Simulation summary

At the DFT (PBEsol) level, a neutral aluminum-on-gallium antisite defect (site 1 of 2) in In$_2$GaAlN$_4$ (indium gallium aluminum nitride) (P3m1) (supercell size: 48 atoms) shows a mean outward shift of the defect site's first shell of neighbours of -0.050 Å and a largest shift of a host atom of 0.052 Å.

According to DFT (PBEsol), a neutral vacancy on the zinc sublattice in ordered Mg$_{0.5}$Zn$_{0.5}$O (R$\bar{3}$m) (-1.5% biaxial strain in the (0001) plane (cubic {111}), 28-atom supercell) has a mean outward shift of the defect site's first shell of neighbours of 0.125 Å and a largest shift of a host atom of 0.130 Å.

At the DFT (PBEsol) level, a neutral silicon-on-carbon antisite defect (next to 1 Si and 3 Ta) in C$_2$SiTa (P6$_3$mc) (supercell size: 32 atoms) shows a mean outward shift of the defect site's first shell of neighbours of 0.313 Å and a largest shift of a host atom of 0.796 Å.

At the PBE+D3(BJ) level, a neutral tungsten-on-niobium antisite defect in NbS$_3$TeW (P3m1) (supercell size: 24 atoms) shows a mean outward shift of the defect site's first shell of neighbours of -0.054 Å and a largest shift of a host atom of 0.093 Å.